When an O atom (bonded to 2 Ga and 1 Zn at 1.83 to 2.05 Å) in amorphous oxide with a metal composition of In:Ga:Zn = 2:1:1 (melt-quench model no. 8, without defects) is calculated with HSE06 on r2SCAN geometries (remark: such values missed their lab check; a learned potential made the glass), the nuclear quadrupole coupling constant C_Q of ¹⁷O is -5.30 MHz.
When Sc-substituted polar orthorhombic Hf0.5Zr0.5O2 with Sc on 12.5% of cation sites and 3.12% of the O sites vacant to compensate it (biaxially strained (+2%) (111) film, single Hf14Zr14Sc4O62 SQS, coherent polarization reversal, O-crossing path through Pbcm (cation planes traversed)) is calculated with r2SCAN+rVV10 (remark: the polar phase is strongly distorted), the average anion displacement relative to the cations is 0.880 Å and the path-averaged effective charge of an anion is -2.01 e.
We ran PBE0-D3(BJ)//ωB97X-D3(BJ) on the gas-phase formation of Al(C2H5)2(CH3) and Zn(C2H5)(CH3) from Al(C2H5)(CH3)2 and Zn(C2H5)2 via ligand exchange (remark: not checked against measurements) and found that its ΔH_rxn at 298 K is -2.5 kJ/mol.
When an O atom (neighbours Ga at 2.01 Å (which has 5 O), In at 2.12 Å (5 O), In at 2.12 Å (5 O), Zn at 2.15 Å (5 O)) in amorphous oxide with a metal composition of In:Ga:Zn = 3:2:1 (sample 1, generated by quenching, no defect introduced, smeared by 1 eV, energy axis anchored to the peak position measured for ZnO) is calculated with LAK with a full core hole on r2SCAN geometries (remark: such values missed their lab check; a learned potential made the glass), the O K-edge absorption onset at a cross section of 0.25 Mb is 531.81 eV, the spectral centroid E_c of the oxygen K-edge absorption in the range 528 to 548 eV is 538.50 eV, the O K-edge NEXAFS peak position (1st of 3) is 533.8 eV, the E_peak (O K-edge XAS, 2nd of 3 peaks) is 537.4 eV and the O K-edge absorption peak energy (3rd of 3 peaks) is 539.8 eV.
When aqueous-phase oxidation of SiH2(OH)-H at the Si-H bond by the HO2⁻ anion (3 additional explicit water molecules, 1 M etchant, stepwise oxidation) is calculated with r2SCAN-D4/SMD//B3LYP-D4 (remark: this method missed its lab check; the change with temperature is unreliable), the log10 of the Eyring rate constant per bond (s⁻¹) at 80 °C and 1 M etchant is 8.3.
When the reaction ScCp2Cl* → ScCpCl* + (Cp)* on Al/Sc-terminated Al3Sc(111) precovered with 2.5 (Cp) per nm² (supercell area of 2.03 nm²) is calculated with r2SCAN+rVV10//rev-vdW-DF2 (remark: the same calculation in rev-vdW-DF2 missed its lab check on clean surfaces' barriers; an adsorbed state may be short-lived; the path may rise further; a lower path may have been missed; only an estimate, as no saddle converged; DFT didn't follow the whole path), the energy barrier for the surface reaction from the adsorbed initial state is 1.41 eV.
We ran rev-vdW-DF2 on O diffusion in bulk Ir (remark: the same calculation in r2SCAN missed its lab check) and found that its ΔE_sub of O relative to the most stable O state there is 0.00 eV and its excess energy of O on an interstitial site over the most favorable O configuration there is 0.26 eV.
We ran hybrid DFT (HSE06) on substitutional Sb on the Y site (Sb(Y)) in C-type yttrium sesquioxide (6-fold O-coordinated Y site, mean distance 2.28 Å, total magnetic moment 0 μB for q = -2 and 1 μB for q = -3) (remark: it has rearranged away from the named sites; one charge is never the lowest (negative U); one vibration describes it poorly; such barriers missed their lab check, and real ones can be far lower) and found that its ΔE_b for electron capture, q = -2 (classical, from potential energy curves along the configuration coordinate) is 0.49 eV.
We ran HSE06 on r2SCAN geometries on a Ga atom (neighbours O at 1.86, 1.90, 1.92, 1.97 and 2.19 Å; nearest metal Ga at 2.75 Å; 4.51 Å from the defect) at an O vacancy holding one H (charge 0; as H on metal; the missing O was bonded to 2 Ga and 1 Zn; nearest metals Ga at 1.7 Å, Ga at 1.8 Å, Zn at 2.0 Å, Zn at 3.8 Å and In at 3.8 Å) in amorphous InGaZnO4 (a-InGaZnO4) (remark: a learned potential made the glass; it may ionize in a larger cell; this form is never the stable one in HSE06) and found that its s-orbital spin population in the atom's PAW sphere is 0.002 electrons, its atomic p spin population (PAW sphere) is 0.001 electrons and its d-orbital spin population in the atom's PAW sphere is 0.001 electrons.
When an O atom (neighbours Ga at 1.83 Å (which has 4 O), Ga at 1.95 Å (5 O), Zn at 2.14 Å (4 O), Zn at 2.37 Å (5 O); 2.97 Å from the defect) at an O vacancy (charge +2; the missing O was bonded to 2 Ga and 1 Zn; nearest metals Zn at 2.8 Å, Ga at 2.9 Å, Ga at 3.0 Å, Zn at 3.0 Å and Ga at 3.3 Å) in amorphous oxide of Ga and Zn in the atomic ratio 1:2 is calculated with LAK with a full core hole on r2SCAN geometries (remark: such values missed their lab check; a learned potential made the glass; includes a lasting rearrangement of the glass), the shift in the O K-edge absorption threshold with respect to the same atom without the defect is 0.20 eV and the defect-induced shift of the same atom's O K-edge absorption centroid is -0.19 eV.
We ran hybrid DFT (HSE06) on substitutional Ag on the Si site (Ag(Si)) in zinc blende SiGe in F-43m (an ordered alloy, charge -1, spin 1, about C3v symmetry, nucleus: Si with 4 Ge at 2.40 Å, 7.84 Å from the atom with the most spin, mean of 6 alike) (remark: the ground state is unsure) and found that its Voronoi spin population of the atom is 0.017 electrons, its s-orbital spin population in the atom's PAW sphere is 0.001 electrons and its PAW-sphere p spin population of the atom is 0.007 electrons.
When a defect pair of substitutional Al on the Hf site and substitutional Y on the Hf site (Al(Hf)–Y(Hf)) in HfZrO4 (hafnium zirconate) in Pc (polar orthorhombic phase, Hf and Zr in alternate (001) planes, charge -1, spin 1/2, about C1 symmetry, nucleus: Zr with 7 O at 2.02 to 2.33 Å, 2.33 Å from the atom with the most spin) is calculated with hybrid DFT (HSE06) (remark: this charge is never the stable one; the isotropic part lacks core polarization), the axial hyperfine parameter b of ⁹¹Zr (defined by A∥ = a + 2b) is -0.28 MHz.
We ran hybrid DFT (HSE06) on an O vacancy plus F close to the interface between amorphous Al2O3 and β-phase Ga2O3(-201) (0.7 Å into the a-Al2O3 from interface 2) (remark: one site in one model; a lower structure may be missing; not checked against measurements) and found that its binding energy (positive if bound) relative to a free F atom (Fermi level at the VBM of β-Ga2O3) is 2.38 eV and its binding energy (positive if bound) relative to a free F atom (Fermi level at mid-gap of β-Ga2O3) is 4.48 eV.
We ran r2SCAN-D4/SMD//B3LYP-D4 with no outer waters on the aqueous conversion of [Co(C2H6NO)(H2O)4]²⁺ (octahedral, singlet, ligand bound by 1 alcohol O and 1 amine N) to [Co(C2H7NO)(OH)(H2O)3]²⁺ (octahedral, singlet, ligand bound by 1 alcohol OH and 1 amine N, protonated at coordinated alcohol O) (balanced by liquid water; ligand, in any protonation state: ethanolamine) (remark: not checked against measurements) and found that its standard free energy change ΔG° at 25 °C is 6.8 kJ/mol.
We ran hybrid DFT (HSE06) on a defect pair of substitutional Hf on the Al site and the N self-interstitial (Hf(Al)–N(i)) in 2H-aluminium nitride (charge +1, spin 1/2, about C1 symmetry, nucleus: Hf with 6 N at 2.02 to 2.68 Å, part of the defect, 2.05 Å from the atom with the most spin) (remark: the isotropic part lacks core polarization) and found that its isotropic component of the ¹⁷⁷Hf hyperfine tensor is -16.1 MHz and its ¹⁷⁷Hf anisotropic hyperfine parameter b (A∥ = a + 2b) is 1.60 MHz.
When Si2H6 adsorbed on Ni/Si-terminated NiSi(010) (axes b < a < c) is calculated with rev-vdW-DF2 (remark: this method missed its lab check on binding energies; an adsorbate has partly split), the harmonic Gibbs free energy of adsorption at 10 Pa and 200 °C is -0.23 eV, the harmonic Gibbs free energy of adsorption at 10 Pa and 300 °C is 0.04 eV and the harmonic Gibbs free energy of adsorption at 10 Pa and 400 °C is 0.31 eV.
We ran LAK on r2SCAN geometries on an O atom (bonded to 4 Zn; 2.84 Å from the defect) at an O vacancy (charge +2; the missing O was bonded to 4 Zn; nearest metals Zn at 1.9 Å, Zn at 2.0 Å, Zn at 2.3 Å, Zn at 2.4 Å and Ga at 2.9 Å) in amorphous oxide of Ga and Zn in the atomic ratio 1:5 (remark: such values missed their lab check; a learned potential made the glass) and found that its nuclear quadrupole coupling constant C_Q of ¹⁷O is -2.38 MHz.
We ran PBEsol on HSE06 geometries on a defect pair of substitutional Hf on the Ge site and substitutional N on the O site (Hf(Ge)–N(O)) in α-quartz germanium(IV) oxide in P3121 (net charge +1, spin quantum number 1, approx. C1 local symmetry) (remark: such values missed their lab check; not corrected for spin contamination; values under 150 MHz may be the supercell's) and found that its spin-spin contribution to the zero-field splitting D is 45860 MHz and its magnitude of the zero-field splitting parameter E (spin-spin contribution only) is 8 MHz.
We ran DFT (r2SCAN) on one excess Hf atom in tetragonal Al3Hf in I4/mmm (on the Al sublattice, displacing the host Al, D0_22 type) and found that its Ω_rel (supercell size: 256 sites) is 25.3 Å3 and its minimum interatomic distance between the defect atom and Hf is 2.88 Å.
When a Si atom (bonded to 2 H and 2 N, and to O of the surface) of intact adsorbed SiH2(NHtBu)2 on bare (-111) surface of monoclinic ZrO2 (at a coverage of 0.75/nm²) is calculated with PBEsol ΔSCF on r2SCAN+rVV10 geometries (remark: its lab check passed, but had no case like this), the E_B(Si 2p3/2) (adsorbate-free surface E_vac = 0, calibrated to one experimental line) is 106.43 eV.
We ran r2SCAN on HSE06 geometries on Al on Ga's site next to Ca on Ga's site in β-Ga2O3 in C2/m (charge +1, spin 1, on the Ga site with 6 O at a mean 2.00 Å and the Ga site with 6 O at a mean 2.00 Å, about C1 symmetry, nucleus: O with 1 Ga at 1.92 Å, 1 Al at 1.96 Å and 1 Ca at 2.31 Å, 3.71 Å from the atom with the most spin) and found that its ¹⁷O C_Q is -11.1 MHz and its Voronoi spin population of the atom is 0.696 electrons.
We ran LDA on r2SCAN+rVV10 geometries on a w-Al0.75Y0.25N(0001) capacitor (Mo(110) electrodes, shorted, V = 0) (thickness 8 cation planes, ordered alloy, minority cation in zigzag chains, electrode bcc Mo strained to match the film, single polar domain) (remark: not checked against measurements; the electrode is strained by up to 5.1%; an interface reacted) and found that its through-thickness electric field in the film (positive along P, negative against it) is 3.7 MV/cm.
When a defect pair of substitutional Ge on the Si site and the Cu interstitial (Ge(Si)–Cu(i)) in alpha-quartz silicon(IV) oxide in P3221 (charge 0, spin 1/2, about C1 symmetry, nucleus: Cu with 2 O at 1.93 to 1.98 Å and 1 Ge at 2.33 Å, part of the defect and with the most spin) is calculated with r2SCAN on HSE06 geometries (remark: transition-metal guests' couplings missed their lab check; this charge is never the stable one; much of the isotropic part may be the PAW potential's error; the orbital term is left out, and may be large), the A_iso(⁶³Cu) is 210 MHz.
We ran r2SCAN+rVV10 on rescaled rev-vdW-DF2 geometries on subsurface interstitial N under the Al-terminated NiAl(100) surface (1.5 N atoms/nm², most stable site up to 2.15 Å deep) (remark: the same calculation in rev-vdW-DF2 missed its lab check on pure metals) and found that its energy relative to adsorbed N is 2.42 eV.
When a Zn atom (with a share of the trapped electrons; neighbours O at 1.94, 2.01 and 2.02 Å; nearest metal Ga at 2.44 Å; 1.58 Å from the defect) at an O vacancy holding one H (charge -1; as H on metal; the missing O was bonded to 2 In and 1 Ga; nearest metals Zn at 1.6 Å, Ga at 1.7 Å, In at 2.3 Å, In at 2.5 Å and In at 3.7 Å) in amorphous oxide with a metal composition of In:Ga:Zn = 1:2:1 is calculated with DFT (r2SCAN) (remark: not checked against measurements; a learned potential made the glass; metals trap two of the electrons, and in HSE06 such forms are almost never as stable as charge +1; without the cell's charged background, about 0.2 eV higher per unit of positive charge; with the core hole its sign may differ), the initial-state contribution to the Zn 1s binding energy shift from the average over Zn atoms in the defect-free film is 0.35 eV and the defect-induced initial-state shift in the Zn 1s binding energy of the same atom is 0.41 eV.
We ran HSE06 on r2SCAN geometries on cleavage fracture on (100) planes in tetragonal SnO2 (tin(IV) oxide) in P42/mnm (rutile phase, oxygen termination on both faces, cut through a 0.53 Å interlayer gap) (remark: not checked against measurements) and found that its relaxed work of separation W_sep in the 1×1 surface cell (both surfaces combined) is 2.63 J/m^2.
When one impact of a neutral 35 eV Ar atom on GaN(0001) partially Cl-terminated, 3 Cl to every 4 top-layer Ga (normal incidence, aimed 0.1 Å from the highest atom (Cl), path passing 0.13 Å from Cl 2.1 Å above the top and 0.40 Å from Ga at the top, slab at 0 K, depth below the host's highest atom (negative above)) is calculated with r2SCAN molecular dynamics (remark: one trajectory, not a mean), the distance between the projectile and the closest atom at time 51.2 fs is 2.96 Å, the distance between the projectile and the closest atom at time 70.5 fs is 3.17 Å, the distance between the projectile and the closest atom at time 91.2 fs is 3.26 Å, the distance between the projectile and the closest atom at time 110.8 fs is 3.42 Å and the distance between the projectile and the closest atom at time 130.5 fs is 3.78 Å.
We ran DLPNO-CCSD(T)/CBS//B3LYP-D4 plus ωB97M-V/SMD solvation on the aqueous cleavage of the Si-O bond of Si(OH)3-OSi(OH)3 (a cluster model of SiO2) by HF (1 further explicit water, etchant at 1 mol/L, associative path) (remark: this method missed its lab check; in ωB97M-V/SMD it lies below a neighboring minimum, so is no barrier from that side) and found that its Gibbs free energy of the fourth transition state (Si-O bond cleavage) relative to the separated reactants at 25 °C is 37.2 kJ/mol.
We ran r2SCAN on r2SCAN+rVV10 geometries on one triplet O2 molecule in amorphous HfO2 (remark: not checked against measurements; a learned potential made the glass; the search can miss sites where the gas takes an electron or reacts; in some cells the gas is partly an ion, which semilocal DFT favours, or some of the gas's spin passes to the glass) and found that its E(host + gas) − E(host) − E(free gas) at the most stable site (median of 5 cells) is 1.42 eV.
When the molecular N2 interstitial defect in amorphous InZnO (In/Zn = 2/1) is calculated with hybrid DFT (HSE06) (remark: a learned potential made the glass; not checked against measurements; a lower hop is often missed; one hop doesn't show how mobile it is), the standard deviation of the lowest single-hop N2 migration barrier over void-adjacent sites in charge state 0 is 0.53 eV.
When an ordered monolayer of the thiol C6H6S (R-SH → RS* + ½ H2, R = phenyl) on (0001) face of bare titanium (molecular coverage 3.37 nm⁻², 1 per periodic cell) is calculated with rev-vdW-DF2 (remark: this kind of calculation missed its lab check; r2SCAN+rVV10's magnetism here may be an artefact; a ring has leant over, and binds through its carbons; without spin, though the layer may be magnetic), the height of the monolayer's topmost atom above that of the uncoated surface, excluding hydrogen atoms is 4.1 Å.
We ran hybrid DFT (HSE06) on vacant O site near the boundary between Al2SiO5 and GaN(0001) (1.1 Å on the Al2SiO5 side of interface 2 (N-face GaN(000-1)/a-Al2SiO5), 2 Al + 1 Si coordinated site) (remark: one site in one model) and found that its total spin magnetisation in charge state 0 is 0.00 μ_B and its shortest Si-Al distance across the vacancy in charge state 0 is 2.66 Å.